Computed values

Compound & Case & Method & Remark & C44 [GPa] & C55 [GPa] & C66 [GPa] \\
\hline
polar orthorhombic (Pca21) ZrO$_2$ with Al on 6.25% of the cation sites and compensating vacancies on 1.56% of the O sites & one Zr$_{30}$Al$_2$O$_{63}$ quasi-random supercell as a single-domain (001) film, equibiaxial strain of +2%, Voigt axes set with 1 on the long axis and 3 on the polarization vector counted from the fluorite structure & DFT (LDA) & not checked against measurements & 65 & 43 & 79 \\